1. GaAl(100) surface (Aem2), 18.3 Å thick layer: LDA (VWN) (remark: doubtful) mean density of states in a window of roughly ±0.2 eV centred on EF 0.201 states/eV per atom
2. GeBi2Te4 (R-3m), sheet, 1 layer: r2SCAN+rVV10 energy of cleavage 0.29 J/m2